First-principles data

crystal, symmetry, case, functional, remark, result
c-indium sesquioxide, -, "complex of substitutional Mg on the In site and interstitial F (Mg_In–F_i), charge -1, spin 1/2, on the In site with 6 O at a mean 2.18 Å, about C1 symmetry, nucleus: In with 5 O at 2.12 to 2.20 Å and 1 F at 2.13 Å, 3.11 Å from the atom with the most spin", DD-PBE0 on HSE06 geometries, "a lower, rearranged state exists; the isotropic part lacks core polarization", "Fermi contact hyperfine parameter a of ¹¹⁵In -15.4 MHz; axial component of the ¹¹⁵In hyperfine tensor, (A∥ − a_iso)/2 -0.23 MHz"
gas-phase ligand-exchange reaction Sn(N(CH3)2)4 + SiH2Cl2 → Sn(N(CH3)2)3Cl + SiH2ClN(CH3)2, -, -, r²SCAN-D4//ωB97X-D3(BJ), not checked against measurements, ΔH of reaction at 298 K -80.5 kJ mol⁻¹
amorphous gallium-zinc oxide (5:1 Ga:Zn), -, "Ga atom (neighbours O at 1.87, 1.95, 2.00 and 2.02 Å; H at 1.69 Å; nearest metal Ga at 2.99 Å; 1.69 Å from the defect) at an O vacancy holding two H (charge 0; as two H on metals; the missing O was bonded to 2 Ga and 1 Zn; nearest metals Ga at 1.7 Å, Ga at 1.9 Å, Zn at 2.0 Å, Ga at 3.0 Å and Ga at 3.2 Å)", LAK on r²SCAN geometries, such values missed their lab check; a learned potential made the glass, C_Q(⁷¹Ga) 17.8 MHz; EFG asymmetry parameter η 0.72
iridium monosilicide, Pnma, "Co diffusion via vacancies, on Ir's site, paired with a vacancy of Ir, axes b < a < c, rich limits set by the pure elements or spontaneous vacancies, ignoring other compounds", r2SCAN, this method missed its lab check; diffusion in real samples may be far faster, diffusion activation energy at the equilibrium vacancy concentration under Ir-rich conditions 4.71 eV; diffusion activation energy at the equilibrium vacancy concentration under Si-rich conditions 3.25 eV
"dimerized Si(100) (2×1) with a monolayer of F, one on each dimer atom", -, "reacted NF3 (split into N (on Si) and 3 × F (on Si)), coverage 0.85 per nm²", r²SCAN on r²SCAN+rVV10 geometries, other products may be lower, adsorption-induced vacuum level shift ΔE_vac (relative to the surface without adsorbate) -0.08 eV
CHOH(a) → HCO(a) + H(a) on the Al-terminated (10-11) face of Ni2Al3, -, -, harmonic transition-state theory on optB88-vdW//rev-vdW-DF2, the same calculation in rev-vdW-DF2 missed its lab check on barriers, "log10(k1/s⁻¹), forward step, T = 200 °C 7.6; log10(k1/s⁻¹), forward step, T = 300 °C 8.5; log10(k1/s⁻¹), forward step, T = 400 °C 9.2; log10 of the reverse rate constant in s⁻¹ at 300 °C, per site at unit coverages -6.8"
amorphous InGaZnO4 of low density (4.75 g/cm³), -, O vacancy (charge +1), r2SCAN, not checked against measurements; a learned potential made the glass; such forms are almost never the stable ones; some sites may ionize in a larger cell, "site-averaged root-mean-square width of the overall ESR hyperfine envelope from In, Ga and H nuclei (33 sites) 282.6 mT; standard deviation σ of the entire electron paramagnetic resonance spectrum due to indium, gallium and hydrogen hyperfine splittings, smallest of 33 sites 53.8 mT; σ of the entire EPR pattern (In, Ga and H hfs), max of 33 sites 712.4 mT; 1σ spread of ΔB_rms for the full ESR pattern from In, Ga and H hyperfine splittings (33 sites) 173.0 mT"
clean GaSb(110) surface, -, "reaction PH3(g) → PH2* + H* (dissociative adsorption; PH2 goes to the Ga atom and H to the Sb atom) at two bonded surface atoms (bare Ga and bare Sb), 1.58 nm² cell", transition-state theory on RPBE//r²SCAN+rVV10, r2SCAN+rVV10 missed its lab check on barriers, "log10(rate/s⁻¹) per free site from the gas at 1 Torr, 400 °C -5.7; log10(rate/s⁻¹) per free site from the gas at 1 Torr, 550 °C -4.1; log10(rate/s⁻¹) per free site from the gas at 1 Torr, 700 °C -2.9"
pristine rutile SnO2(110) after adsorption of 2.3 HBr/nm², -, "reaction HBr(g) → HBr(surface, split or whole), 1.29 nm² cell", r²SCAN+rVV10, not checked against measurements; sensitive to the slab's thickness, "coverage-averaged reaction energy, 0 → this coverage -2.59 eV; coverage-averaged reaction energy, 1.6 nm⁻² → this coverage -2.49 eV"
amorphous gallium-zinc oxide (2:1 Ga:Zn), -, "Ga atom (neighbours O at 1.87, 1.91, 1.98 and 2.00 Å; H at 1.68 Å; nearest metal Ga at 2.88 Å; 1.68 Å from the defect) at an O vacancy holding one H (charge +1; as H on metal; the missing O was bonded to 2 Ga and 1 Zn; nearest metals Ga at 1.7 Å, Zn at 1.8 Å, Ga at 3.0 Å, Zn at 3.3 Å and Ga at 3.5 Å)", r2SCAN, "not checked against measurements; a learned potential made the glass; without the cell's charged background, about 0.2 eV higher per unit of positive charge; with the core hole its sign may differ", "Ga 1s binding energy shift in the initial-state approximation, relative to the Ga mean in the pristine film 0.29 eV; initial-state contribution to the Ga 1s binding energy shift, referenced to the same atom with no defect present 0.40 eV"
adsorbate-free Mo(110), -, "O atom (bonded to C and Hf) of intact adsorbed Hf(OEt)4, coverage 0.65 per nm²", r²SCAN on r²SCAN+rVV10 geometries, -, "Bader charge on O in the ground state -1.24 e; QTAIM charge of O in the presence of the core hole, including the hole's charge -0.72 e; Bader electrons gained by the adsorbate upon core-hole creation (overestimates the charge transfer) 0.66"
the reaction ZrCpCl3* → ZrCpCl2* + Cl* on Al-terminated D023-ZrAl3(110), -, -, r²SCAN+rVV10//rev-vdW-DF2, this method puts whole depositions too far uphill, "energy change of the surface reaction, each species adsorbed on its own -0.52 eV"